Computed values

thermal ALD of RuAl on Al-terminated RuAl(100) from RuCl4, then AlH3(N(CH3)3) (doses: 10 Pa for 2 s then 100 Pa for 10 s, with 5 s purges) was studied in a mean-field microkinetic model on RPBE//rev-vdW-DF2 (worse than guessing on published processes) (remark: this model missed its lab check; growth from the precursor alone may be false; some by-products' volatility is assumed; no growth of RuAl; that may be false, as this functional puts deposition too far uphill; not yet steady), where its net Al growth per cycle (100 °C) equals 0.00 atoms/nm² and its net Ru growth per cycle (100 °C) equals 0.093 atoms/nm².

thermal ALD of TiAl on Al-terminated γ-TiAl(110) from Ti(CH3)Cl3, then Al(C2H5)3 (doses: 10 Pa for 2 s then 100 Pa for 10 s, with 5 s purges) was studied in a mean-field microkinetic model on optB88-vdW//rev-vdW-DF2 (worse than guessing on published processes) (remark: this model missed its lab check; growth from the precursor alone may be false; the model has no sink for the precursor's carbon, so any that stays limits growth; saturation is unsure, as dense layers rebuild the surface; self-limited growth, with solid TiC favoured; the precursor alone deposits more if its residues can form a compound), where its net Al growth per cycle (300 °C) equals 12 atoms/nm² and its net Ti growth per cycle (300 °C) equals 9.5 atoms/nm².

thermal ALD of CuAl2 on Al-terminated θ-CuAl2(001) from [Cu(iPr-amd)]2, then Al(CH3)3 (doses: 10 Pa for 2 s then 100 Pa for 10 s, with 5 s purges, iPr-amd: N,N'-diisopropylacetamidinate) was studied in a mean-field microkinetic model on RPBE//rev-vdW-DF2 (worse than guessing on published processes) (remark: this model missed its lab check; the precursor already loosens a ligand as it lands; the model has no sink for the precursor's carbon, so any that stays limits growth; saturation is unsure, as dense layers rebuild the surface; no growth of CuAl2, with solid AlN favoured; that may be false, as this functional puts deposition too far uphill; the co-reactant alone keeps depositing its own metal; not yet steady), where its net Al growth per cycle (300 °C) equals 0.26 atoms/nm² and its net Cu growth per cycle (300 °C) equals 0.00 atoms/nm².

Within a mean-field microkinetic model on r2SCAN+rVV10//rev-vdW-DF2 (worse than guessing on published processes), thermal ALD of Al3Ta on its own Al-terminated (110) face with the tantalum precursor Ta(N(CH3)2)5 followed by the co-reactants Al(CH3)3 and then H2 (doses: 10 Pa for 2 s then 100 Pa for 10 s then 100 Pa for 10 s, with 5 s purges) (remark: this model missed its lab check; the model has no sink for the precursor's carbon, so any that stays limits growth; saturation is unsure, as dense layers rebuild the surface; the cycles deposit an excess of the co-reactant's metal, with solid C favoured; the co-reactant alone keeps depositing its own metal) is found to have a net Al growth per cycle (400 °C) of 69 atoms/nm² and a net Ta growth per cycle (400 °C) of 0.00 atoms/nm².

thermal ALD of Al3Sc on Al/Sc-terminated Al3Sc(111) from Sc(Me-amd)Cp2, then Al(CH3)3, then H2 (doses: 10 Pa for 2 s then 100 Pa for 10 s then 100 Pa for 10 s, with 5 s purges, Me-amd: N,N'-dimethylacetamidinate) was studied in a mean-field microkinetic model on rev-vdW-DF2 (worse than guessing on published processes) (remark: this model missed its lab check; the model has no sink for the precursor's carbon, so any that stays limits growth; saturation is unsure, as dense layers rebuild the surface; no growth of Al3Sc, with solid ScN favoured; that may be false, as this functional puts deposition too far uphill; not yet steady), where its net Al growth per cycle (100 °C) equals 0.00 atoms/nm² and its net Sc growth per cycle (100 °C) equals 0.00 atoms/nm².

Within a mean-field microkinetic model on r2SCAN+rVV10//rev-vdW-DF2 (worse than guessing on published processes), thermal ALD of Al3Ti on its own Al-terminated (110) face with Ti(CH3CH(CH3)O)4 in the first half-cycle and AlH(CH3)2 in the second (doses: 10 Pa for 2 s then 100 Pa for 10 s, with 5 s purges) (remark: this model missed its lab check; the model has no sink for the precursor's carbon, so any that stays limits growth; saturation is unsure, as dense layers rebuild the surface; no growth of Al3Ti, with solid C favoured; that may be false, as this functional puts deposition too far uphill; the co-reactant alone keeps depositing its own metal) is found to have a net Al growth per cycle (100 °C) of 0.00 atoms/nm² and a net Ti growth per cycle (100 °C) of 0.00 atoms/nm².

Within a mean-field microkinetic model on optB88-vdW//rev-vdW-DF2 (worse than guessing on published processes), AB-type thermal ALD of IrAl (A = Ir(acac)3, B = Al(CH3)3) on mixed Al/Ir-terminated IrAl(110) (doses: 10 Pa for 2 s then 100 Pa for 10 s, with 5 s purges, acac: acetylacetonate) (remark: this model missed its lab check; the model has no sink for the precursor's carbon, so any that stays limits growth; no growth of IrAl, with solid C favoured; that may be false, as this functional puts deposition too far uphill) is found to have a net Al growth per cycle (100 °C) of 0.00 atoms/nm², a net Ir growth per cycle (100 °C) of 0.00 atoms/nm², a net Al growth per cycle (200 °C) of 0.00 atoms/nm² and a net Ir growth per cycle (200 °C) of 0.00 atoms/nm².

Within a mean-field microkinetic model on rev-vdW-DF2 (worse than guessing on published processes), CoAl thermal ALD on Al/Co-terminated CoAl(110) using sequential Co(CH2CHCH2)(CO)3, Al(N(CH3)2)3 and H2 pulses (doses: 10 Pa for 2 s then 100 Pa for 10 s then 100 Pa for 10 s, with 5 s purges) (remark: this model missed its lab check; growth from the precursor alone may be false; the model has no sink for the precursor's carbon, so any that stays limits growth; unlimited, CVD-like growth from an endless supply of gas, off the film's composition, with solid C favoured) is found to have a net Al growth per cycle (300 °C) of 4.8 atoms/nm² and a net Co growth per cycle (300 °C) of 2.7 atoms/nm².

Within a mean-field microkinetic model on RPBE//rev-vdW-DF2 (worse than guessing on published processes), thermal ALD of RhAl on Al/Rh-terminated RhAl(110) from RhCp(CO)2, then Al(CH3)2Cl, then H2 (doses: 10 Pa for 2 s then 100 Pa for 10 s then 100 Pa for 10 s, with 5 s purges) (remark: this model missed its lab check; the model has no sink for the precursor's carbon, so any that stays limits growth; self-limited growth, with solid C favoured) is found to have a net Al growth per cycle (300 °C) of 4.0 atoms/nm² and a net Rh growth per cycle (300 °C) of 4.0 atoms/nm².

Within a mean-field microkinetic model on rev-vdW-DF2 (worse than guessing on published processes), thermal ALD of NiAl on Al/Ni-terminated NiAl(110) from Ni(acac)2, then AlH3(N(CH3)3) (doses: 10 Pa for 2 s then 100 Pa for 10 s, with 5 s purges, acac: acetylacetonate) (remark: this model missed its lab check; the model has no sink for the precursor's carbon, so any that stays limits growth; saturation is unsure, as dense layers rebuild the surface; the cycles deposit an excess of the co-reactant's metal, with solid Al2O3 favoured; the co-reactant alone keeps depositing its own metal) is found to have a net Al growth per cycle (100 °C) of 1.3e+06 atoms/nm², a net Ni growth per cycle (100 °C) of 0.015 atoms/nm², a net Al growth per cycle (200 °C) of 1.3e+07 atoms/nm² and a net Ni growth per cycle (200 °C) of 0.13 atoms/nm².